SnSb2Te3 (P3m1, #156) by r²SCAN => net magnetization 0.0 Bohr magnetons per atom
Pd8Al (301) surface (I4/mmm, #139) by RPBE => DFT-RPBE adsorption energy E_ads of H -0.45 eV, DFT-RPBE adsorption energy E_ads of S -1.172 eV, hydrogen adsorption energy minus sulfur adsorption energy calculated with the RPBE functional 0.73 eV
CuHg2AlS4 (I-42m) by HSE06 => mean atomic volume 22 Å³/atom
La2AgIn8 (P4/mmm, #123), H at an interstitial site by revTPSS (remark: in a cell of 22 atoms) => binding energy (BE) of one additional H atom -0.38 eV, change in cell volume induced by one extra hydrogen atom -0.1 Å³
InMoO4 (P2/c, #13) by r²SCAN+rVV10 => mean atomic volume 12 Å³/atom
Fe7Co (Im-3m), (110) surface by r²SCAN => hydrogen adsorption energy calculated with the r²SCAN functional -0.78 eV, sulfur adsorption energy calculated with the r²SCAN functional -2.67 eV, hydrogen adsorption energy minus sulfur adsorption energy with the r2SCAN meta-GGA functional 1.89 eV
CrSi23O48 (C2) by r²SCAN => bulk modulus 38 GPa
rhombohedral Al4C3 (R-3m, #166), face: (1 1 0) by a search for surface states (r²SCAN) => calculated energy range of the band gap covered by surface states 0.45 eV, calculated intrusion of filled surface bands into the bulk gap 0.00 eV, calculated in-gap extent of unoccupied surface states below the bulk CBM 0.45 eV
TiTa6W5 (Immm, #71) by r²SCAN => calculated VBM–CBM gap 0.0 eV
Fe6AlGe (01-12) surface (R-3m, #166) by r²SCAN => surface energy per unit area 2.1 J/m²
Y3AlN2 (P6_3/mmc, #194) by r²SCAN => E_f -1.4 eV atom⁻¹
Pd5Te6 (C2/m, #12) by r²SCAN+rVV10 => D_calc 8.43 g cm⁻³, signed distance to the hull of all other phases (positive above) 80 meV per atom, cohesive energy Ec 3.67 eV atom⁻¹, DOS at EF 0.63 per eV per atom
RhPt2Bi4 (C2/m) by r²SCAN => bulk modulus 88 GPa
BaCe2O4 (302) surface (Pnma, #62) by r²SCAN => work function Φ 2.6 eV
Sr2GeTe2Se2 (P21/m) by HSE06 => calculated VBM–CBM gap 1.0 eV
CuGa5O8 (F-43m, #216), Pd at an interstitial site by r²SCAN (remark: with the framework broken) => binding energy (BE) of one additional Pd atom -3.91 eV
Ba2InNbO6 (Fm-3m) by r²SCAN => D_calc 6.70 g cm⁻³, signed distance to the hull of all other phases (positive above) -61 meV per atom, cohesive energy Ec 5.88 eV atom⁻¹
Ti5Si4 (P4_12_12, #92), dilute Ta solute by r²SCAN => E_sol(Ta) -0.95 eV, enthalpy of dissolution per Ta atom at saturation -0.17 eV, Ta solute misfit volume ΔV 1.1 Å³
Mg5In2 (Ibam, #72) by r²SCAN => net magnetization 0.0 Bohr magnetons per atom
HfTeS (P3m1, #156) by rev-vdW-DF2 => D_calc 7.19 g cm⁻³, signed distance to the hull of all other phases (positive above) 14 meV per atom, DOS at EF 0.22 per eV per atom
Cu2MgSiSe3S (Cm, #8) by HSE06 => calculated VBM–CBM gap 2.2 eV
Y2Bi2O7 (P21), (101) surface by r²SCAN => E_vac − E_VBM 5.7 eV
Ca3Pt2Cu (Pnma), (102) surface by r²SCAN => surface energy per unit area 0.8 J/m²
YB2C2 (001) surface (P4/mbm, #127) by the study of a molecule's splitting in DFT (r²SCAN, on a path from the gas that only a learned potential relaxed) (remark: on (001)) => ΔE‡_diss from H2(g) (r²SCAN) 0 eV